tetragonal GaScP$_2$ (P4/mmm)
functional: DFT (PBE)
remark: doubtful: the average over energy may be far from the value at the Fermi level itself, and can even change the other way
density of states within about 0.4 eV of the Fermi level: 0.353 states/eV per atom

monoclinic GaAl$_3$O$_6$ (Cm), neutral point defect V$_{\mathrm{O}}$ (site 2 of 6), 30-atom supercell, referenced to the pure elements
functional: SevenNet-0 (machine-learned potential)
defect formation energy: 5.97 eV

WS2, neutral W vacancy in a sheet, 36-atom cell
functional: DFT (PBE)
ionization energy: 5.52 eV

rhombohedral SiTiN$_2$ (R-3m), point defect W$_{\mathrm{Ti}}$, substituted fraction x = 1/7
functional: r2SCAN meta-GGA
remark: doubtful: it includes the strain energy of another functional's geometry
substitution energy: 3.18 eV

monoclinic HfWO$_5$ (Pm)
functional: DFT (PBE)
lattice constant a: 3.911 Å
lattice constant b: 3.812 Å
lattice constant c: 6.642 Å
density: 7.513 g/cm³
mean distance to the nearest neighbour: 1.899 Å
mean distance from Hf to its 5 nearest neighbours: 2.060 Å

MgTe (Fm-3m), (001) surface, 9.0 Å film
functional: PET-OMat-S (machine-learned potential)
surface energy: 0.27 J/m2

Ni3Al5 (P4/mmm), neutral Ni vacancy (site 3 of 3), 32-atom cell, Al-rich
functional: PET-OMAD-S (machine-learned potential)
defect formation energy: 0.00 eV

rhombohedral PbSnSe$_2$ (R-3m), (11-20)-oriented surface, film thickness 6.4 Å
functional: MACE-MPA-0 (machine-learned potential)
surface energy: 0.40 J/m2

rhombohedral ScGaN$_2$ (R-3m), neutral point defect Sc$_{\mathrm{Ga}}$, 28 atoms/cell
functional: DFT (PBEsol)
mean outward shift of the defect site's first shell of neighbours: 0.034 Å
largest shift of a host atom: 0.043 Å

tetragonal SnSiO$_4$ (P-42$_1$m), (100)-oriented surface, film thickness 4.5 Å
functional: PBEsol+D3(BJ)
electron affinity: 5.24 eV

B27 TiSi, (100)-oriented surface, film thickness 6.5 Å
functional: DFT (PBEsol)
work function: 3.01 eV

cubic VPt$_3$ (Pm-3m)
functional: BLYP
density of states within about 0.2 eV of the Fermi level: 1.083 states/eV per atom
spin polarisation near the Fermi level: 70.70 %
largest spin moment on one atom: 1.550 μB
experiment: VPt3 (phase not stated): ordered moment 1 μB (for V, 1.7 K, atomically ordered)